{"compound": "YCuS2", "space_group": "P21/c", "method": "r²SCAN", "lattice parameter a [Å]": 6.371, "lattice parameter b [Å]": 6.989, "lattice constant c [Å]": 6.729}